Formula, Symmetry, Case, Method, Remark, Volume change per Si atom (from the pure host) [Å³]
Ge, No. 227, "ordered alloy formed by replacing 1 out of every 16 Ge atoms with Si, neutral Ge15Si supercell, space group R3m", r²SCAN, good to about 1 Å³, -3.2